Computed values

Calculations on the reaction SiH2Cl2* → SiH2Cl* + Cl* on Ru/Si-terminated CsCl-type RuSi(110) precovered with 14.4 Si per nm² (0.97 nm² cell) with optB88-vdW//rev-vdW-DF2 (remark: the same calculation in rev-vdW-DF2 missed its lab check on clean surfaces' barriers; the surface itself rearranges) yield a reverse activation barrier from the separately adsorbed products of 1.58 eV. Calculations on the reaction Si₃H₈* → SiH₃SiH₂* + SiH₃* on Si-terminated CoSi₂(111) precovered with 1.8 PF₃ per nm² (supercell area of 1.12 nm²) with r2SCAN+rVV10//rev-vdW-DF2 (remark: the same calculation in rev-vdW-DF2 missed its lab check on clean surfaces' barriers) yield an activation barrier from the adsorbed reactant of 0.81 eV, an energy of the transition state relative to the gas-phase reactant of 0.23 eV and an energy of the transition state less that on the clean surface, both relative to the gas of 0.00 eV. Calculations on Ti_4 supported on CH₃-passivated Si(111), every top-layer Si atom capped by a single CH₃ (most stable structure located, not reacted with the substrate) with HSE06+D3(BJ)//r2SCAN+rVV10 (remark: the same calculation in r2SCAN+rVV10 missed its lab check; a much lower form may have been missed; rests on an intact structure that is metastable against reacting with the surface; the program warned about an electronic state; the flat form may be barely stable, or a saddle) yield a binding energy per atom against free atoms (positive if bound) of 1.62 eV. Calculations on a C atom (in C8H21HfO4; bonded to 3 H and C; C-C 1.52 Å; one of 3 alike) of reacted Hf(OEt)4 (turned into C8H21HfO4 (with H from the slab, on Ru)) on H_fcc/Ru(0001) at θ_H = 1 (surface coverage 0.63 nm⁻²) with r2SCAN ΔSCF on r2SCAN+rVV10 geometries (remark: not checked against measurements; other products may be lower) yield a core-level C 1s binding-energy shift (relative to C bonded to 3 H and C in gaseous Hf(OEt)4, after adding the adsorbate-free surface's work function) of -0.83 eV, an initial-state part of the C 1s shift (relative to C bonded to 3 H and C in gaseous Hf(OEt)4, after adding the adsorbate-free surface's work function) of 0.60 eV and a final-state (screening) part of the C 1s shift (relative to C bonded to 3 H and C in gaseous Hf(OEt)4, after adding the adsorbate-free surface's work function) of -1.43 eV.